Calculated properties

With hybrid DFT (HSE06), we obtain for Sc4Pd2AgIn (R-3m) a density of states N(E) averaged over approximately EF ± 0.4 eV of 0.519 states/eV per atom.
Calculations on the (001) surface plane of Hf2IrPd (C2/m, #12) (film thickness 13.3 Å) with DFT (r2SCAN) yield an avg. NN distance rNN of 2.701 Å, an extent of the slab's atomic coordinates along the surface normal of 12.75 Å and a closest atom–atom distance of 2.626 Å.
With HSEsol, we obtain for the (100) surface plane of TiSi (Cmmm, #65) (film thickness 9.0 Å) a theoretical band gap of 0.0 eV. Experiment gives bulk TiSi (Pnma) a band gap of 0 eV (metallic, no gap).
With TASK, we obtain for the (010) surface plane of ordered Cs0.4Li0.6At (C2/m, #12) (film thickness 4.8 Å) an EA of 0.3 eV.
With r2SCAN-L, we obtain for In substituting for Si in Nb5Si3 (P63/mcm) (1 in 12) (remark: doubtful: the average over energy may be far from the value at the Fermi level itself, and can even change the other way) a density of states N(E) averaged over approximately EF ± 0.4 eV of 0.602 states/eV per atom.
With DFT (LDA), we obtain for the (11-20) surface plane of V4ZnGeC2 (P-6m2, #187) (film thickness 5.9 Å) (remark: doubtful: it includes the strain energy of another functional's geometry) a surface energy of 3.1 J/m2.
With MACE-MPA-0 (machine-learned potential), we obtain for MgScPtAu (F-43m) (remark: without LO-TO splitting) a highest phonon wavenumber at q = 0 (without LO–TO splitting) of 232 1/cm.
Calculations on Mg2Ni3B (R-3m, #166) with r2SCAN+rVV10 yield a density of states N(E) averaged over approximately EF ± 0.4 eV of 0.445 states/eV per atom.
Calculations on the (10-10) surface plane of ScTi3In3 (P63/m, #176) (film thickness 14.2 Å) with hybrid DFT (HSE06) yield a density of states N(E) averaged over approximately EF ± 0.2 eV of 0.617 states/eV per atom.
With hybrid DFT (HSE06), we obtain for Ca3Ta3WN7Cl (Cm, #8) (middle dopant pair) (remark: doubtful: it includes the strain energy of another functional's geometry) a pair interaction energy E_int (negative values indicate attraction) of -3.901 eV.
With mBEEF, we obtain for InAl3As3Sb (Cm) an electron effective mass m* of 0.11 mₑ.
Calculations on the (001) surface plane of AgSbS2 (P2/c, #13) (film thickness 10.8 Å) with MACE-MPA-0 (machine-learned potential) yield a surface energy of 0.1 J/m2.